First-principles data

- ZnO bulk phase (P63mc), etch reaction ZnO(s) + 2 CH3OH(g) → Zn(OCH3)2(g) + H2O(g): RPBE//r²SCAN+rVV10 (remark: only r2SCAN+rVV10 has a lab check's verdict) overall reaction energy per atom removed 1.20 eV